Relaxed structures from a DFT study of Mn on Hf's site in HfZrO4 (P21)

They can include metastable forms and reference structures, such as a clean host or a free molecule. Learned potentials proposed many of the starting structures, and made any amorphous part.

A periodic cell (Hf15MnO64Zr16, net moment 3 μB), relaxed in DD-RSH-CAM:
96
Lattice="-0.0046 0 10.5321 10.0993 0 5.2652 -0.0023 10.1551 5.266" pbc="T T T"
O 2.152 0.617 1.887
Zr 1.166 2.5 2.41
O 2.838 3.247 3.322
O 0.108 1.278 3.736
O 5.201 1.256 3.817
O 0.173 6.4 3.848
O 0.161 3.828 4.069
O 2.819 0.759 4.5
O 7.842 0.769 4.523
O 2.841 5.82 4.543
Hf 3.848 2.518 5.088
Hf 6.227 0 5.441
Hf 1.173 5.077 5.435
O 2.208 3.32 5.97
O 7.248 3.281 5.994
O 2.238 8.401 5.984
O 10.05 1.224 6.294
O 4.871 1.262 6.44
O 4.908 6.325 6.446
O 4.883 3.795 6.717
O 2.19 0.753 7.169
O 7.263 0.782 7.162
O 2.212 5.842 7.17
O 7.262 5.829 7.167
Zr 1.16 2.542 7.713
Zr 6.215 2.526 7.738
Zr 6.272 7.587 7.749
Zr 1.206 7.589 7.784
Zr 3.865 5.045 8.07
Zr 8.92 5.089 8.078
Zr 3.891 10.116 8.06
O 2.833 3.263 8.631
O 7.866 3.329 8.626
O 2.872 8.345 8.636
O 7.953 8.354 8.642
O 5.099 1.237 9.093
O 5.215 6.325 9.086
O 0.162 6.364 9.113
O 5.189 3.779 9.364
O 0.155 3.853 9.351
O 0.167 8.891 9.366
O 5.232 8.872 9.357
O 7.836 0.786 9.767
O 2.825 5.839 9.805
O 7.9 5.868 9.812
O 2.641 0.66 9.903
Hf 8.902 2.537 10.331
Hf 3.811 2.486 10.372
Hf 3.877 7.586 10.377
Hf 8.972 7.674 10.373
Hf 1.168 5.071 10.708
Hf 6.247 5.053 10.687
Hf 1.19 10.136 10.686
O 2.205 3.315 11.262
O 7.257 3.297 11.257
O 2.235 8.386 11.271
O 7.314 8.424 11.294
O 9.948 1.267 11.597
O 4.842 1.238 11.72
O 4.892 6.333 11.707
O 9.941 6.382 11.737
O 4.878 3.786 11.969
O 9.918 3.826 11.961
O 4.894 8.878 11.992
O 10.053 8.926 11.988
O 7.241 0.776 12.419
O 2.192 5.838 12.444
O 7.243 5.833 12.431
Zr 6.229 2.538 13.006
Zr 1.205 7.628 13.03
Zr 6.245 7.601 13.006
Zr 8.908 0.015 13.313
Zr 3.845 5.047 13.318
Zr 8.902 5.084 13.336
Zr 3.793 10.105 13.346
Zr 8.897 10.14 13.299
O 7.842 3.361 13.908
O 2.896 8.306 13.885
O 7.922 8.372 13.891
O 10.04 1.439 14.135
O 5.202 6.33 14.345
O 5.181 3.799 14.62
O 5.237 8.86 14.629
O 0.254 9.034 14.738
O 7.875 5.875 15.075
Hf 8.933 2.496 15.597
Hf 3.906 7.571 15.624
Hf 8.919 7.613 15.651
Hf 6.248 5.031 15.96
Hf 6.221 10.142 15.971
Mn 1.285 9.964 16.21
O 7.286 8.407 16.549
O 9.928 6.347 17.003
O 9.916 3.786 17.239
O 4.908 8.852 17.253
O 9.965 8.887 17.272

A periodic cell (Hf15MnO64Zr16, charge -1, net moment 4 μB), relaxed in DD-RSH-CAM with forces of up to 0.11 eV/Å left:
96
Lattice="-0.0046 0 10.5321 10.0993 0 5.2652 -0.0023 10.1551 5.266" pbc="T T T"
O 2.149 0.662 1.837
Zr 1.145 2.511 2.416
O 2.848 3.238 3.319
O 0.168 1.282 3.829
O 5.195 1.259 3.808
O 0.184 6.398 3.852
O 0.156 3.835 4.074
O 2.832 0.743 4.507
O 7.849 0.771 4.539
O 2.872 5.763 4.556
Hf 3.844 2.518 5.08
Hf 1.173 0.002 5.419
Hf 1.184 5.076 5.449
O 2.186 3.279 5.96
O 7.245 3.282 5.997
O 2.26 8.154 6.025
O 4.853 1.263 6.439
O 9.815 1.338 6.53
O 4.899 6.324 6.459
O 4.882 3.794 6.718
O 2.175 0.743 7.166
O 7.193 0.728 7.195
O 2.162 5.727 7.225
O 7.255 5.83 7.175
Zr 1.156 2.544 7.731
Zr 6.223 2.517 7.741
Zr 1.215 7.602 7.731
Zr 6.263 7.608 7.747
Zr 8.937 0.029 8.018
Zr 3.854 10.136 8.044
Zr 3.865 5.043 8.081
Zr 8.922 5.108 8.085
O 2.847 3.245 8.623
O 7.882 3.318 8.622
O 2.87 8.355 8.637
O 7.954 8.365 8.628
O 0.004 1.408 8.97
O 5.144 1.251 9.092
O 5.222 6.336 9.091
O 0.165 6.368 9.118
O 0.17 8.908 9.329
O 5.232 8.875 9.343
O 5.192 3.785 9.368
O 0.159 3.854 9.353
O 2.741 0.669 9.829
O 7.868 0.785 9.776
O 2.845 5.834 9.822
O 7.904 5.865 9.818
Hf 3.81 2.479 10.366
Hf 8.912 2.545 10.351
Hf 3.875 7.601 10.373
Hf 8.986 7.684 10.369
Hf 1.165 5.096 10.712
Hf 6.244 5.063 10.693
Hf 6.216 10.149 10.707
O 2.19 3.306 11.248
O 7.254 3.296 11.252
O 2.215 8.385 11.258
O 7.294 8.398 11.262
O 4.859 1.245 11.71
O 9.927 1.28 11.665
O 4.89 6.336 11.708
O 9.924 6.374 11.736
O 10.033 8.938 11.931
O 4.88 3.787 11.975
O 9.914 3.823 11.965
O 4.884 8.873 11.97
O 7.243 0.767 12.427
O 7.24 5.824 12.439
O 2.19 5.839 12.453
Zr 6.232 2.536 13.007
Zr 6.248 7.611 13
Zr 1.191 7.652 13.013
Zr 8.924 0.032 13.325
Zr 3.847 5.047 13.318
Zr 8.909 5.091 13.341
Zr 3.809 10.122 13.345
O 7.851 3.349 13.901
O 2.895 8.306 13.88
O 7.928 8.359 13.866
O 5.221 6.322 14.344
O 5.193 3.795 14.623
O 5.245 8.873 14.609
O 0.261 8.996 14.641
O 7.885 5.862 15.085
Hf 8.927 2.514 15.626
Hf 3.902 7.559 15.622
Hf 8.924 7.632 15.62
Hf 6.241 5.041 15.964
Hf 6.231 10.144 15.96
Mn 1.311 9.983 16.069
O 7.271 8.392 16.528
O 9.926 6.386 17.004
O 9.94 3.86 17.237
O 4.902 8.87 17.241
O 9.943 8.912 17.234

A periodic cell (Hf15MnO64Zr16, charge -2, net moment 5 μB), relaxed in DD-RSH-CAM:
96
Lattice="-0.0046 0 10.5321 10.0993 0 5.2652 -0.0023 10.1551 5.266" pbc="T T T"
O 2.256 0.814 1.942
Zr 1.186 2.506 2.431
Zr 3.85 0.005 2.782
O 2.855 3.286 3.36
O 0.192 1.27 3.841
O 5.208 1.273 3.82
O 0.176 6.342 3.841
O 0.156 3.813 4.087
O 7.86 0.755 4.544
O 2.862 0.745 4.566
O 2.86 5.792 4.557
Hf 3.861 2.528 5.092
Hf 1.185 5.056 5.442
O 2.199 3.274 5.976
O 7.262 3.287 5.986
O 2.228 8.194 6.029
O 4.87 1.274 6.455
O 9.842 1.318 6.54
O 4.881 6.337 6.454
O 4.889 3.805 6.711
O 2.172 0.733 7.172
O 7.214 0.719 7.181
O 2.166 5.747 7.21
O 7.239 5.814 7.183
Zr 1.173 2.525 7.745
Zr 6.243 2.524 7.73
Zr 1.183 7.616 7.703
Zr 6.229 7.615 7.739
Zr 8.949 0.009 8.015
Zr 3.842 0.009 8.097
Zr 3.858 5.063 8.074
Zr 8.918 5.08 8.074
O 2.855 3.287 8.613
O 7.906 3.285 8.615
O 2.845 8.377 8.637
O 7.878 8.358 8.628
O 0.04 1.357 8.999
O 5.262 1.269 9.092
O 5.209 6.347 9.095
O 0.151 6.357 9.106
O 0.165 8.9 9.323
O 5.217 8.879 9.346
O 0.172 3.832 9.36
O 5.212 3.807 9.354
O 2.904 0.797 9.749
O 7.909 0.755 9.797
O 2.839 5.845 9.818
O 7.892 5.832 9.811
Hf 3.842 2.496 10.353
Hf 8.925 2.523 10.359
Hf 3.858 7.618 10.369
Hf 8.95 7.641 10.365
Hf 1.17 5.096 10.715
Hf 6.234 5.066 10.704
Hf 6.215 10.137 10.706
Hf 1.177 10.153 10.684
O 7.267 3.297 11.248
O 7.243 8.363 11.246
O 2.224 3.34 11.255
O 2.19 8.37 11.258
O 4.906 1.274 11.705
O 9.937 1.269 11.684
O 4.876 6.343 11.71
O 9.921 6.318 11.715
O 4.909 3.812 11.995
O 9.93 3.795 11.98
O 9.871 8.817 11.985
O 4.872 8.878 11.964
O 7.248 0.754 12.428
O 7.241 5.823 12.447
O 2.186 5.842 12.458
Zr 6.243 2.532 13.006
Zr 6.23 7.618 12.997
Zr 1.156 7.652 13.018
Zr 3.848 5.063 13.325
Zr 8.913 5.073 13.336
O 7.882 3.318 13.893
O 2.86 8.346 13.888
O 7.883 8.358 13.893
O 5.213 6.336 14.35
O 0.134 8.872 14.534
O 5.212 3.804 14.625
O 5.218 8.889 14.608
O 7.886 5.842 15.084
Hf 8.942 2.498 15.638
Hf 3.861 7.591 15.627
Hf 8.913 7.628 15.611
Hf 6.234 5.056 15.967
Mn 1.255 10.071 15.957
Hf 6.242 10.151 15.952
O 7.249 8.368 16.522
O 9.913 6.375 16.999
O 9.948 3.845 17.231
O 4.881 8.888 17.232
O 9.914 8.902 17.196
Zr 8.919 10.15 18.596

A periodic cell (Hf15MnO64Zr16, charge -3, net moment 4 μB), relaxed in DD-RSH-CAM with forces of up to 0.14 eV/Å left:
96
Lattice="-0.0046 0 10.5321 10.0993 0 5.2652 -0.0023 10.1551 5.266" pbc="T T T"
O 2.368 0.969 1.878
Zr 1.2 2.547 2.423
O 2.852 3.314 3.377
O 0.224 1.282 3.829
O 5.198 1.263 3.809
O 0.176 6.35 3.852
O 0.156 3.825 4.091
O 7.862 0.753 4.545
O 2.856 0.742 4.556
O 2.864 5.797 4.553
Hf 3.865 2.524 5.09
Hf 1.196 5.069 5.46
O 2.2 3.262 5.974
O 7.264 3.281 5.983
O 2.235 8.218 5.99
O 4.872 1.268 6.447
O 9.893 1.316 6.523
O 4.887 6.336 6.455
O 4.892 3.795 6.721
O 2.168 0.725 7.165
O 7.232 0.72 7.169
O 2.204 5.734 7.187
O 7.239 5.812 7.187
Zr 1.177 2.521 7.742
Zr 6.248 2.507 7.734
Zr 6.217 7.615 7.747
Zr 1.151 7.678 7.699
Zr 8.995 0 8.009
Zr 3.832 0.002 8.098
Zr 3.851 5.056 8.084
Zr 8.917 5.085 8.083
Zr 3.826 10.13 8.054
O 2.856 3.269 8.614
O 7.908 3.281 8.61
O 7.878 8.35 8.623
O 2.91 8.357 8.661
O 0.022 1.374 8.98
O 5.251 1.255 9.077
O 5.215 6.335 9.103
O 0.129 6.364 9.148
O 5.244 8.876 9.342
O 0.177 3.838 9.362
O 5.205 3.786 9.381
O 0.115 8.901 9.356
O 2.88 0.783 9.748
O 7.913 0.769 9.789
O 2.838 5.846 9.822
O 7.885 5.81 9.812
Hf 3.813 2.466 10.378
Hf 8.931 2.528 10.353
Hf 3.864 7.619 10.367
Hf 8.938 7.632 10.36
Hf 1.159 5.126 10.712
Hf 6.226 5.053 10.71
Hf 6.224 10.128 10.71
Hf 1.17 10.151 10.676
O 2.228 3.396 11.246
O 7.193 8.328 11.226
O 2.179 8.366 11.249
O 7.276 3.293 11.251
O 4.952 1.276 11.677
O 9.941 1.269 11.668
O 4.869 6.33 11.716
O 9.911 6.301 11.719
O 9.729 8.796 11.906
O 4.916 3.804 12.019
O 9.935 3.789 11.986
O 4.859 8.879 11.963
O 7.266 0.747 12.426
O 7.241 5.814 12.453
O 2.177 5.853 12.463
Zr 6.25 2.519 13.006
Zr 6.229 7.615 12.993
Zr 1.152 7.665 13.028
Zr 3.844 5.071 13.326
Zr 8.925 5.082 13.34
O 7.885 3.316 13.895
O 2.873 8.335 13.871
O 7.867 8.353 13.9
O 5.215 6.33 14.351
O 0.139 8.878 14.525
O 5.215 3.797 14.636
O 5.219 8.887 14.605
O 7.874 5.833 15.09
Hf 8.947 2.498 15.634
Hf 3.862 7.592 15.632
Hf 8.895 7.619 15.623
Hf 6.254 10.151 15.938
Hf 6.23 5.049 15.974
Mn 1.252 10.05 16.055
O 7.238 8.368 16.53
O 9.899 6.384 17.026
O 9.937 3.853 17.225
O 4.881 8.889 17.23
O 9.91 8.905 17.198
Zr 8.929 10.144 18.597

A periodic cell (Hf15MnO64Zr16, charge +3, net moment 2 μB), relaxed in HSE06 with forces of up to 0.17 eV/Å left:
96
Lattice="-0.0046 0 10.5321 10.0993 0 5.2652 -0.0023 10.1551 5.266" pbc="T T T"
O 2.116 0.577 1.862
Zr 1.191 2.526 2.441
O 2.878 3.223 3.308
O 0.124 1.274 3.747
O 5.276 1.261 3.889
O 0.207 6.428 3.87
O 0.21 3.835 4.022
O 2.847 0.749 4.517
O 7.823 0.764 4.535
O 2.864 5.83 4.539
Hf 3.861 2.553 5.092
Hf 1.179 5.093 5.429
O 2.231 8.43 5.933
O 7.246 3.248 5.99
O 2.201 3.308 5.961
O 9.958 1.169 6.277
O 4.797 1.251 6.496
O 4.917 6.31 6.459
O 4.884 3.778 6.684
O 7.213 0.735 7.152
O 2.193 5.83 7.167
O 7.275 5.833 7.163
O 2.157 0.716 7.267
Zr 6.232 2.531 7.747
Zr 1.152 2.569 7.704
Zr 6.281 7.6 7.739
Zr 1.161 7.541 7.858
Zr 3.875 5.053 8.033
Zr 8.943 5.103 8.07
Zr 3.893 10.148 8.078
O 2.856 3.239 8.635
O 7.903 3.307 8.61
O 2.866 8.344 8.551
O 7.982 8.345 8.621
O 5.234 6.329 9.085
O 0.165 6.352 9.15
O 5.057 1.243 9.151
O 5.236 3.804 9.318
O 0.201 3.871 9.299
O 5.218 8.872 9.315
O 0.159 8.885 9.409
O 7.824 0.783 9.786
O 2.839 5.829 9.78
O 7.929 5.846 9.808
O 2.493 0.724 9.928
Hf 8.925 2.562 10.324
Hf 3.884 7.559 10.339
Hf 3.879 2.615 10.385
Hf 8.926 7.644 10.37
Hf 6.199 0.013 10.72
Hf 1.19 5.072 10.705
Hf 6.256 5.072 10.671
Hf 1.2 10.128 10.695
Hf 6.091 10.133 10.754
O 7.238 3.272 11.247
O 2.252 8.368 11.248
O 2.191 3.3 11.258
O 7.284 8.427 11.266
O 9.934 1.245 11.61
O 4.889 6.347 11.712
O 4.796 1.258 11.753
O 9.929 6.396 11.762
O 4.862 3.817 11.92
O 9.892 3.827 11.913
O 4.867 8.871 11.959
O 10.047 8.929 12.038
O 2.206 5.82 12.434
O 7.235 5.818 12.425
O 7.225 0.754 12.506
Zr 6.225 2.576 12.997
Zr 1.26 7.577 13.001
Zr 6.271 7.605 12.986
Zr 8.97 -0.001 13.244
Zr 3.878 5.068 13.32
Zr 8.906 5.096 13.312
Zr 3.845 10.107 13.295
Zr 8.856 10.141 13.364
O 7.87 3.321 13.912
O 2.894 8.325 13.937
O 7.961 8.322 13.879
O 10.044 1.437 14.164
O 5.251 6.34 14.36
O 5.207 3.815 14.58
O 5.287 8.884 14.579
O 0.189 9.091 14.847
O 7.91 5.826 15.082
Hf 8.98 2.613 15.584
Hf 4.02 7.545 15.584
Hf 8.909 7.591 15.679
Hf 6.271 5.018 15.97
Mn 1.059 10.009 16.269
O 7.266 8.422 16.539
O 9.938 6.326 17.018
O 9.908 3.762 17.196
O 4.843 8.857 17.191
O 10.001 8.857 17.295

A periodic cell (Hf15MnO64Zr16, charge +3), relaxed in DD-RSH-CAM with forces of up to 0.12 eV/Å left:
96
Lattice="-0.0046 0 10.5321 10.0993 0 5.2652 -0.0023 10.1551 5.266" pbc="T T T"
O 2.137 0.628 1.896
Zr 1.147 2.619 2.474
O 2.838 3.277 3.338
O 0.138 1.276 3.687
O 0.167 6.416 3.832
O 5.318 1.24 3.898
O 0.175 3.839 4.035
O 2.845 0.772 4.467
O 7.829 0.762 4.532
Hf 3.858 2.539 5.095
Hf 1.178 5.089 5.423
Mn 1.045 9.864 5.707
O 2.223 3.333 5.976
O 7.27 3.274 5.995
O 2.183 8.417 5.972
O 9.963 1.156 6.254
O 4.914 6.309 6.431
O 4.816 1.238 6.481
O 4.902 3.772 6.696
O 7.232 0.772 7.147
O 2.235 5.852 7.137
O 7.287 5.851 7.122
O 2.189 0.748 7.228
Zr 1.16 2.55 7.69
Zr 6.24 2.529 7.738
Zr 6.304 7.57 7.736
Zr 1.234 7.549 7.801
Zr 3.886 5.041 8.022
Zr 8.917 5.111 8.053
Zr 4.02 10.088 8.142
O 7.883 3.341 8.621
O 2.863 8.396 8.633
O 7.963 8.373 8.632
O 2.838 3.246 8.659
O 5.032 1.251 9.137
O 5.218 6.324 9.064
O 0.168 6.352 9.101
O 5.225 3.809 9.334
O 0.182 3.863 9.319
O 0.152 8.893 9.4
O 5.229 8.856 9.378
O 7.806 0.813 9.767
O 2.829 5.838 9.756
O 7.889 5.878 9.773
O 2.489 0.661 9.996
Hf 8.899 2.545 10.329
Hf 3.892 2.616 10.388
Hf 3.873 7.535 10.355
Hf 8.908 7.623 10.376
Hf 1.192 5.071 10.673
Hf 6.258 5.075 10.673
Hf 1.227 10.107 10.681
Hf 6.127 10.11 10.799
O 2.197 3.28 11.278
O 7.254 3.302 11.261
O 2.288 8.39 11.275
O 7.309 8.44 11.306
O 9.957 1.234 11.563
O 4.904 6.333 11.707
O 9.941 6.365 11.732
O 4.748 1.221 11.758
O 4.877 3.796 11.933
O 9.911 3.812 11.928
O 4.908 8.861 12.005
O 10.022 8.891 12.05
O 2.224 5.825 12.397
O 7.261 5.84 12.408
O 7.233 0.791 12.479
Zr 6.246 2.572 13.005
Zr 1.268 7.558 13.002
Zr 6.267 7.569 13.038
Zr 3.87 5.062 13.323
Zr 8.918 5.086 13.309
Zr 3.841 10.084 13.288
Zr 8.854 10.142 13.344
O 7.857 3.332 13.929
O 2.876 8.349 13.905
O 7.91 8.376 13.911
O 10.024 1.437 14.118
O 5.201 6.335 14.352
O 5.186 3.8 14.589
O 5.215 8.873 14.649
O 0.146 9.08 14.835
O 2.818 5.849 15.031
O 7.877 5.871 15.039
Hf 8.997 2.593 15.602
Hf 3.877 7.567 15.638
Hf 8.922 7.591 15.651
Hf 6.261 5.025 15.942
Hf 6.201 10.134 15.985
O 7.326 8.457 16.562
O 9.955 6.325 16.978
O 9.909 3.788 17.205
O 4.925 8.84 17.271
O 10.032 8.858 17.303
Zr 8.953 10.139 18.479
